Computed values

1. HfZrMn₄ (space group F4̄3m): AM05 volume 13.6 Å³/atom